Formula	Symmetry	Functional	Result
KBrF<sub>6</sub>	R-3m	DFT (PBEsol)	G<sub>H</sub> 6.82 GPa; VRH-averaged elastic modulus E 18.08 GPa; C<sub>11</sub> 26.46 GPa; C<sub>12</sub> 15.78 GPa; C<sub>13</sub> 8.87 GPa
AlNb2Mo	Fm-3m	rMS-RPBEl	V/N 16.8 Å³/atom